Computed values

Q: What does rev-vdW-DF2 give for an ordered monolayer of the amine C8H19N (R-NH2 → RNH2*, R = octyl) on bare SnO₂(110) in the rutile structure (packing density 2.33 molecules/nm², 1 per supercell) (remark: sensitive to the slab's thickness)?
A: The number of gauche defects in the chains is 0 per cell, the number of adsorbate–surface bonds averaged over the molecules is 1 per molecule and the N(molecule)–Sn(surface) bond length is 2.26 Å.

Q: What does rev-vdW-DF2 give for an ordered monolayer of the alkyne C10H18 (R-C≡CH → RCC* + ½ H2, R = octyl) on Ag(111) (clean surface) (packing density 3.97 molecules/nm², 2 per supercell)?
A: The number of gauche defects in the chains is 0 per cell, the number of adsorbate–surface bonds averaged over the molecules is 3.5 per molecule and the average C–Ag bond length (molecule–surface) is 2.36 Å.

Task: estimate the rev-vdW-DF2 result for an ordered monolayer of the phosphonic acid C4H11O3P (R-PO(OH)2 → RPO3* + H2, R = butyl) on Au(111) (clean surface) (packing density 3.43 molecules/nm², 1 per supercell) (remark: without the herringbone reconstruction).
Answer: number of gauche defects in the chains 0 per cell, number of adsorbate–surface bonds averaged over the molecules 3 per molecule and average O–Au bond length (molecule–surface) 2.15 Å

Q: What does rev-vdW-DF2 give for an ordered monolayer of the amine C4H11N (R-NH2 → RNH2*, R = butyl) on bare MgO(100) (3.25 molecules per nm², 2 per cell)?
A: The number of gauche defects in the chains is 0 per cell, the number of adsorbate–surface bonds averaged over the molecules is 1 per molecule and the average N–Mg bond length (molecule–surface) is 2.35 Å.